First-principles data

When MgGdIn (P-62m) is calculated with PBEsol (remark: doubtful: the average over energy may be far from the value at the Fermi level itself, and can even change the other way), the density of states within about 0.4 eV of the Fermi level is 1.378 states/eV per atom and the spin polarisation near the Fermi level is -69.99 %.

We ran PBEsol on orthorhombic Au5Cu8Pd (Cmmm) (remark: doubtful: it relaxed to a cell whose proportions differ from the given one's by over 8%) and found that its volume is 14 Å³/atom.